Crystal & Symmetry & Case & Functional & Remark & Energy of substitution [eV] \\
\hline
SrLaCu$_{2}$As$_{2}$ & P$\bar{3}$m1 & Ta at the Sr position (Ta$_\text{Sr}$), 1 of 4 replaced & SG4 & doubtful: it includes the strain energy of another functional's geometry & 4.17 \\